Simulation summary

r²SCAN with HSE06 band edges run on tetragonal PbTiO3 [P4mm], C on O's site, on the 2c site with 2 Ti neighbours at a mean 1.97 Å, in the growth that favours it most, with chemical potentials relative to the elements of 0 eV for C and -2.69 eV for O (remark: not checked against measurements) finished: defect formation energy with E_F halfway between the VBM and CBM = 3.96 eV
rev-vdW-DF2 with HSE06 band edges run on InAl3P4 [P-43m], Bi on Al's site, an ordered alloy, with the pure elements as reservoirs (remark: not checked against measurements) finished: defect formation energy with E_F halfway between the VBM and CBM = 2.96 eV, equilibrium charge state for a mid-gap Fermi level = 0.00 e